Calculated properties

Crystal; Symmetry; System; Theory; Remark; Result
CuAu-I ordered In0.5Ga0.5As; P-4m2; S-vacancy pair (SAs–VGa), q = -2, mostly random alloy modeled by alternating In/Ga (001) layers; r2SCAN; "such values missed their lab check, which had only other elements; one k-point can split like atoms by about 0.3 eV"; Ga 2p binding energy shift relative to defect-free bulk in the initial-state approximation (single atom 5.3 Å from the defect centre) -0.64 eV
zinc-blende GaAs; F-43m; interstitial Ni, charge 0; r2SCAN; "such values missed their lab check, which had only other elements; one k-point can split like atoms by about 0.3 eV"; "initial-state Ga 2p core-level binding-energy shift relative to the perfect crystal, averaged over 3 atoms 2.4 Å from the defect center -0.16 eV; initial-state Ga 2p core-level binding-energy shift relative to the perfect crystal, averaged over 3 atoms 3.6 Å from the defect center -0.05 eV; Ga 2p binding energy shift relative to defect-free bulk in the initial-state approximation (single atom 3.8 Å from the defect centre) 0.02 eV; initial-state Ga 2p core-level binding-energy shift relative to the perfect crystal, averaged over 3 atoms 4.7 Å from the defect center 0.07 eV"
GaN; -; Al-Al pair (AlGa–AlGa), net charge 0 e; r2SCAN; such values missed their lab check, which had only other elements; "initial-state Ga 2p core-level binding-energy shift relative to the perfect crystal, averaged over 4 atoms 2.7 Å from the defect center 0.03 eV; Ga 2p binding energy shift relative to defect-free bulk in the initial-state approximation (single atom 4.0 Å from the defect centre) 0.01 eV; initial-state Ga 2p core-level binding-energy shift relative to the perfect crystal, averaged over 2 atoms 4.6 Å from the defect center 0.02 eV"
beta-Ga2O3; -; Pt substituting for Ga (PtGa), -1 charge state, on the gallium site with 6 oxygen neighbors between 1.94 and 2.07 Å; r2SCAN; such values missed their lab check, which had only other elements; "Ga 2p BE(defective) − BE(pristine), initial state only, 2-atom mean for the lower-valued of 2 kinds of site at 3.1 Å from the defect centre -0.52 eV; initial-state Ga 2p core-level shift (CLS, binding-energy scale) from pristine bulk for one atom in the shell 3.1 Å from the defect center, higher in value of the shell's 2 site classes -0.17 eV; Ga 2p binding energy shift relative to defect-free bulk in the initial-state approximation (single atom 3.2 Å from the defect centre) -0.39 eV; Ga 2p BE(defective) − BE(pristine), initial state only, 2-atom mean for the lower-valued of 2 kinds of site at 3.3 Å from the defect centre -0.24 eV; initial-state Ga 2p core-level shift (CLS, binding-energy scale) from pristine bulk for one atom in the shell 3.3 Å from the defect center, higher in value of the shell's 2 site classes -0.19 eV; Ga 2p binding energy shift from the defect-free crystal in the initial-state approximation, for one atom 3.4 Å from the defect centre (lower value of 2 site types at this distance) -0.56 eV"